cubic SnAgLi₂(111) surface (F4̄3m), outermost layer half a layer of Li, subsurface Ag by r²SCAN → work function 3.43 eV
Sr5(AsO4)3F (P63/m), (0001) surface, ending in half a plane of Sr over 3 O, from the bulk band edges by HSE06 → ionization energy 7.00 eV
infinite-layer SrCuO2 (P4/mmm), (001) surface, ending in half a plane of CuO2 over Sr by r²SCAN → moment within spheres of topmost atoms (Cu) 0.43 μB
monoclinic TiCu₂Te₃ (C2/m), Al atom occupying a Ti lattice site (AlTi) by HSE06 → transition level above valence band (0/-1) 0.01 eV, transition level below conduction band (0/-1) 0.38 eV
monoclinic Ti₅BaO₁₁ (P2₁/c), native Ti interstitial (Tiᵢ) by r²SCAN with HSE06 band edges (remark: further charges may be stable) → emission width at 300 K (hole capture at charge +3) 0.62 eV
monoclinic Ga₄Fe₃(111̄) surface (C2/m), outermost layer Fe, subsurface FeGa by r²SCAN → work function 4.10 eV
monoclinic LaPO₄(001) surface, outermost layer half a layer of O, subsurface La by r²SCAN → surface energy 0.85 J/m2
tetragonal InCu₂Gd₂(110) surface (P4/mbm), outermost layer Gd, subsurface 2 In and, on the other side, outermost layer Cu, subsurface Gd₂Cu₂ by r²SCAN → mean surface energy 1.27 J/m², mean tensile surface stress averaged over directions 1.1 N/m
rhombohedral LuRbS₂(101̄1) surface (R3̄m), outermost layer half a layer of Rb, subsurface S, from the bulk band edges by HSE06 → electron affinity 1.47 eV
rhombohedral WBi₆O₁₂ (R3̄), N atom occupying an O lattice site (NO), site 18f at 0.04 0.17 0.88, in the growth that favours it most by r²SCAN+rVV10 with HSE06 band edges → formation energy with Fermi level in mid gap 2.37 eV
orthorhombic Si₂CN₄ (Aea2), C_N + N_C antisite pair, charge: 0 by r²SCAN → energy to exchange two nearby atoms 2.93 eV
tetragonal Sn₂Mg₄Sr (P4₂/mnm), ruthenium dissolved at low concentration by r²SCAN (remark: it replaces Mg) → heat of solution at saturation 1.39 eV, change of volume -21.0 Å³ per solute atom
hexagonal ZnKSb(101̄0) surface (P6₃/mmc), outermost layer Zn (out of ZnSb), subsurface Sb (out of ZnSb) and 2 K by r²SCAN+rVV10 → surface energy 0.67 J/m2
tetragonal Co₅Ta₄As₅ (I4̄), As vacancy (VAs), site 2c at 0 0.5 0.25, in the growth that favours it most by r²SCAN with HSE06 band edges (remark: further charges may be stable) → formation energy with Fermi level at valence band top (charge +1) 3.21 eV, formation energy with Fermi level at valence band top (charge 0) 4.40 eV, formation energy with Fermi level at valence band top (charge -1) 5.76 eV, formation energy with Fermi level at valence band top (charge -2) 7.35 eV
AgCuCdSiSe4 (I-4), interstitial H, in the growth that favours it most by r²SCAN with HSE06 band edges → formation energy with Fermi level at valence band top (charge +1) 0.89 eV, formation energy with Fermi level at valence band top (charge -1) 2.80 eV
hexagonal In₂Pd₄YSr(101̄0) surface (P6̄m2), outermost layer half a layer of In, subsurface YPd₂ by r²SCAN → work function 3.96 eV